Simulation summary

[PET-MAD-S 1.6 (machine-learned potential)] monoclinic CdSeSnTe3Tl2 (Cm): average volume per atom = 31.1 Å^3/atom
[SOGGA] tetragonal AgHg2InSe4 (I-42m): average volume per atom = 27.8 Å^3/atom